Formula	Space group	System	Method	Remark	Result
TiN	Fm-3m	under (110)[1-10] shear, all other stress components relaxed	r²SCAN	past the first instability in r2SCAN	stiffness of the softest long-wavelength acoustic wave (at 14% shear strain) 89.4 GPa; stiffness of the softest long-wavelength acoustic wave (at 17.5% shear strain) 38.8 GPa
InP	F-43m	in biaxial tension in (111), equal strains in the plane, free along its normal	r²SCAN	-	stiffness of the softest long-wavelength acoustic wave (at 16% biaxial strain) 10.1 GPa
RuAl	Pm-3m	(110)[001] shear at a constant hydrostatic pressure of 4 GPa, other stress components relaxed, stress and strain relative to the hydrostatic state	r²SCAN	run without spin, though a magnetic state lies lower at the highest stress; past the first instability in r2SCAN	stiffness of the softest long-wavelength acoustic wave (at 21% shear strain) 17.0 GPa
NiAl	Pm-3m	in uniaxial strain normal to (111), lateral lattice held	r²SCAN	past the first instability in r2SCAN	stiffness of the softest long-wavelength acoustic wave (at 15% tensile strain) 16.1 GPa; stiffness of the softest long-wavelength acoustic wave (at 18% tensile strain) 9.3 GPa